First-principles data

Crystal  Symmetry  Method  Remark  Result
MgPbHg<sub>2</sub>S<sub>4</sub>  I-42m  DFT (PBEsol)  -  elastic constant C<sub>13</sub> 46.61 GPa; elastic constant C<sub>33</sub> 55.25 GPa; elastic constant C<sub>44</sub> 5.11 GPa; Poisson's ratio from the Hill-averaged bulk and shear moduli 0.441; longitudinal wave velocity of the polycrystalline aggregate 3.193 km s⁻¹; speed of sound (shear waves, polycrystal) 1.041 km s⁻¹
Cs<sub>2</sub>SeCl<sub>4</sub>Br<sub>2</sub>  I4/mmm  HSE06 hybrid DFT  -  elastic constant C<sub>13</sub> 5.94 GPa; elastic constant C<sub>33</sub> 13.23 GPa; elastic constant C<sub>44</sub> 5.52 GPa; Poisson's ratio from the Hill-averaged bulk and shear moduli 0.261; longitudinal wave velocity of the polycrystalline aggregate 2.129 km s⁻¹; speed of sound (shear waves, polycrystal) 1.211 km s⁻¹
In<sub>3</sub>GaSe<sub>2</sub>S<sub>2</sub>  R3m  HSE06+D3(BJ)  -  elastic constant C<sub>13</sub> 14.90 GPa; elastic constant C<sub>33</sub> 45.30 GPa; elastic constant C<sub>44</sub> 13.59 GPa; Poisson's ratio from the Hill-averaged bulk and shear moduli 0.255
Mg<sub>2</sub>CdZnSe<sub>4</sub>  I-42m  DFT (PBEsol)  -  elastic constant C<sub>13</sub> 45.20 GPa; elastic constant C<sub>33</sub> 64.86 GPa; elastic constant C<sub>44</sub> 24.43 GPa; Poisson's ratio from the Hill-averaged bulk and shear moduli 0.350; longitudinal wave velocity of the polycrystalline aggregate 4.149 km s⁻¹; speed of sound (shear waves, polycrystal) 1.995 km s⁻¹
Ba<sub>2</sub>VS<sub>2</sub>Se<sub>2</sub>  I4/mmm  DFT (PBEsol)  -  elastic constant C<sub>13</sub> 27.30 GPa; elastic constant C<sub>33</sub> 99.45 GPa; elastic constant C<sub>44</sub> 18.45 GPa; largest atomic spin magnetic moment 0.712 μB; Poisson's ratio from the Hill-averaged bulk and shear moduli 0.296; longitudinal wave velocity of the polycrystalline aggregate 4.324 km s⁻¹
Cr<sub>6</sub>ZnSi  P4/mmm  DFT (PBEsol)  doubtful  elastic constant C<sub>13</sub> 113.9 GPa; elastic constant C<sub>33</sub> 209.0 GPa; elastic constant C<sub>44</sub> 106.0 GPa; largest atomic spin magnetic moment 1.597 μB; Poisson's ratio from the Hill-averaged bulk and shear moduli 0.267; longitudinal wave velocity of the polycrystalline aggregate 5.873 km s⁻¹
NaSnAs  P3m1  DFT (PBEsol)  -  elastic constant C<sub>13</sub> 13.79 GPa; elastic constant C<sub>33</sub> 38.87 GPa; elastic constant C<sub>44</sub> 9.98 GPa; Poisson's ratio from the Hill-averaged bulk and shear moduli 0.266; longitudinal wave velocity of the polycrystalline aggregate 3.390 km s⁻¹; speed of sound (shear waves, polycrystal) 1.915 km s⁻¹
MgCd<sub>3</sub>SeTe<sub>3</sub>  P3m1  HSEsol  -  elastic constant C<sub>13</sub> 30.97 GPa; elastic constant C<sub>33</sub> 73.95 GPa; elastic constant C<sub>44</sub> 12.15 GPa; Poisson's ratio from the Hill-averaged bulk and shear moduli 0.354; longitudinal wave velocity of the polycrystalline aggregate 3.466 km s⁻¹; speed of sound (shear waves, polycrystal) 1.649 km s⁻¹